DFT-HSE06 predicts that GaAlRb2Se3S (space group #1) has an E_mix (ref. Rb2Al2Se3S and Rb2Ga2Se3S, both P1) of 1.395 meV/atom.